{"formula": "Mg3Y3CuGe2", "sg": "P-62m", "case": "(10-10) surface, 6.2 Å film", "xc": "WC", "E_vac − EF [eV]": 2.59}
{"formula": "SmCoSb2(101) slab", "sg": "P4/nmm", "case": "7.8 Å film", "xc": "DFT (PBEsol)", "E_vac − EF [eV]": 4.22}
{"formula": "FeCo3Ga2(101) slab", "sg": "P4/mmm", "case": "10.8 Å film", "xc": "DFT (PBEsol)", "E_vac − EF [eV]": 4.32}
{"formula": "YPdAuAg", "sg": "I-4m2", "case": "(100) surface, 4.2 Å film", "xc": "r2SCAN+SOC", "E_vac − EF [eV]": 4.01}
{"formula": "HfTiSi4(110) slab", "sg": "Pmma", "case": "7.6 Å film", "xc": "DFT (PBEsol)", "E_vac − EF [eV]": 4.24}
{"formula": "YScFe2CGe2", "sg": "Cm", "case": "(010) surface, 9.6 Å film", "xc": "DFT (r2SCAN)", "remark": "doubtful", "E_vac − EF [eV]": 4.20}
{"formula": "NbPt2", "sg": "I4/mmm", "case": "(110) surface, 4.8 Å film", "xc": "r2SCAN+rVV10+SOC", "E_vac − EF [eV]": 4.81}
{"formula": "Sc6IrCo5", "sg": "Cmmm", "case": "(010) surface, 13.1 Å film", "xc": "r2SCAN+rVV10", "E_vac − EF [eV]": 4.12}
{"formula": "Zr5Se4(001) slab", "sg": "I4/m", "case": "5.4 Å film", "xc": "DFT (PBEsol)", "E_vac − EF [eV]": 3.47}
{"formula": "BaAgCuSb2", "case": "(100)-oriented slab, about 7 Å thick (on the ordered crystal's own axes)", "xc": "DFT (r2SCAN)", "E_vac − EF [eV]": 3.95}
{"formula": "W2Cr", "sg": "Cmcm", "case": "(001) surface, 4.3 Å film", "xc": "MS-PBEl", "E_vac − EF [eV]": 4.53}
{"formula": "Ta2PtPd4(100) slab", "sg": "C2/m", "case": "4.4 Å film", "xc": "hybrid DFT (HSE06)", "E_vac − EF [eV]": 4.39}